Sn₂AlYMg (No. 156), fixed MgYAlGe₂ cell
functional: DFT-HSE06
electronic density of states near the Fermi level (within about 0.2 eV): 0.147 states/eV per atom

AgPt₅ (No. 123)
functional: HSE12
electronic density of states near the Fermi level (within about 0.2 eV): 0.759 states/eV per atom